Simulation summary

We ran r²SCAN+U on NiIr2F9 in P321 and found that its bulk elastic modulus is 42 GPa.